Computed values

Compound; Symmetry; Case; Functional; Remark; Result
Ta3Mo2CrN6; P3m1; -; LDA (VWN); -; DOS within ~0.4 eV of E_F 0.434 states/eV per atom
NaPBr4; Cmcm; -; PBE+D3(BJ); -; computed band gap 1.45 eV
TiSSe; P3m1; -; PBE+D3(BJ); -; volume per atom 19.3 Å³ per atom
ZnMnTe2; Cm; -; PBEsol; doubtful; directionally averaged hole effective mass (harmonic mean) 0.393 mₑ
Ce3ZrO8; P4/mmm; -; PBE+U; -; incompressibility 194 GPa
beta′-AuZn; -; [001], [110] shear strain component = +1.5%; MACE-MPA-0 (machine-learned potential); -; "ΔE vs. the undeformed cell 0.467 meV/atom; shearing stress (τ) 0.618 GPa"
In7AlN6Sb2; Pm; -; HSE06; -; computed band gap 0.00 eV
monoclinic Li2ZrO3; C2/c; +1.5% biaxial strain in the (001) plane; MACE-MPA-0+D3(BJ) (machine-learned potential); -; "ΔE vs. the undeformed cell 3.217 meV/atom; mean in-plane stress (negative in compression) 3.313 GPa"